Within PBE, fluorite-type GeO2 is found to have a relative energy (rutile phase = 0) of 680.2 meV/atom.